r²SCAN gives MoB4 [Immm] a volume of 8.5 A^3/atom. revPBE+D3(BJ) gives Li2BrCl [R-3m] (2 + 2 superlattice) a volume of 17.5 A^3/atom. PBEsol predicts that AgCuSn [I4/mmm] has a volume of 17.8 A^3/atom. PBE+D3 predicts that BaSrO4 [P4/mmm] (superlattice, 1/1 stacking) has a volume of 15.7 A^3/atom. LDA gives KTlTeCl6 [R-3m] (superlattice, 2/2 stacking) a volume of 25.6 A^3/atom. r²SCAN predicts that Pt2BiSn [P-6m2] has a volume of 21.6 A^3/atom. PET-OMAD-S (machine-learned potential) predicts that TaNbCS [Imm2] has a volume of 13.1 A^3/atom. PBE predicts that KAgTa2O6 [P4/mmm] (2 + 2 superlattice) has a volume of 12.9 A^3/atom.